Calculated properties

With RPBE//rev-vdW-DF2, we obtain for the reaction Mo(CH2CHCH2)Cp(CO)2(g) → Mo(s) + CH2CCH2(g) + 5/2 C2H2(g) + 2 CO(g) + 1/2 H2(g) (remark: this method missed its lab check, putting depositions too far uphill) an electronic energy of reaction of 7.90 eV, a ΔG at 200 °C with each gas at 1 bar of 3.56 eV, a ΔG at 300 °C with each gas at 1 bar of 2.76 eV and a ΔG at 400 °C with each gas at 1 bar of 1.97 eV.
Calculations on the reaction Ru(C6H6)(chd)(g) + 2 H2(g) → Ru(s) + C6H6(g) + 3 C2H4(g) (chd: 1,3-cyclohexadiene) with optB88-vdW//rev-vdW-DF2 (remark: this method missed its lab check, putting depositions too far uphill) yield an electronic energy of reaction of -0.51 eV, a ΔG at 200 °C with each gas at 1 bar of -1.51 eV, a ΔG at 300 °C with each gas at 1 bar of -1.76 eV and a ΔG at 400 °C with each gas at 1 bar of -2.00 eV.
Calculations on the reaction RhH(PF3)4(g) + 9/4 O2(g) → Rh(s) + 4 POF3(g) + 1/2 H2O(g) with rev-vdW-DF2 (remark: this method missed its lab check, putting depositions too far uphill) yield an electronic energy of reaction of -10.40 eV, a ΔG at 200 °C with each gas at 1 bar of -10.94 eV, a ΔG at 300 °C with each gas at 1 bar of -11.07 eV and a ΔG at 400 °C with each gas at 1 bar of -11.18 eV.